Simulation summary

reduced-density amorphous InGaZnO₄ (ρ = 5.24 g cm⁻³), random atom, pristine by r2SCAN ΔSCF (remark: not checked against measurements; a learned potential made the glass) -> Ga 2p core-level shift (CLS) averaged over 16 sites and referenced to the mean Ga binding energy in the defect-free film -0.04 eV, Eb(Ga 2p, lowest of 16 sites) − Eb(Ga 2p, defect-free film mean) -0.52 eV, highest Ga 2p core-level shift among 16 sites, relative to the mean Ga 2p binding energy of the defect-free film 0.44 eV, 1σ of the Ga 2p CLS (N = 16 sites) 0.25 eV, Ga 2p ⟨ΔEb⟩ over the 13 sites with bonds to 4 O (zero at the mean Ga binding energy of the film without defects) -0.01 eV, Ga 2p ⟨ΔEb⟩ over the 3 sites with bonds to 5 O (zero at the mean Ga binding energy of the film without defects) -0.15 eV